{"compound": "intermetallic Ir4Ni4Pd", "space_group": "I4/mmm", "method": "PET-OMat-S (machine-learned potential)", "Debye temperature from elastic wave velocities [K]": 375.7}
{"compound": "intermetallic VPt12Au3", "space_group": "P4/mmm", "system": "neutral interstitial O (O_i), periodic cell with 32 atoms", "method": "TASK", "electronic DOS in a window of about ±0.4 eV centered on the Fermi energy [states/eV per atom]": 0.921}
{"compound": "B2 osmium monosilicide", "system": "neutral Si vacancy defect (Vac_Si), supercell of 32 atoms, under silicon-rich conditions", "method": "vdW-DF3-opt2", "remark": "doubtful", "energy of formation [eV]": 1.75}
{"compound": "LiCl", "space_group": "F-43m", "system": "(110) surface, 15.4 Å film", "method": "LAK", "electron affinity χ [eV]": 1.46}
{"compound": "intermetallic TaPdZn2", "space_group": "P4/mmm", "system": "(110) slab, 10.1 Å thick", "method": "HSE06", "electronic DOS in a window of about ±0.2 eV centered on the Fermi energy [states/eV per atom]": 0.440}
{"compound": "Pu2Pd2In", "space_group": "P4/mbm", "system": "(100) surface, 7.4 Å film", "method": "PET-OMat-S (machine-learned potential)", "remark": "not the ground state", "γ_surf [J/m^2]": 1.05}
{"compound": "Sc4SeS3", "space_group": "Pm-3m", "system": "Ti substituting for Sc (next to 6 S), 1 in 16", "method": "PBEsol", "remark": "doubtful", "ΔE_sub [eV]": 1.48}
{"compound": "intermetallic La3Pt4Zn4", "space_group": "C2/m", "system": "Ga substituting for Zn (Ga_Zn), sublattice concentration 1/12", "method": "SevenNet-l3i5 (machine-learned potential)", "ΔE_sub [eV]": -0.33}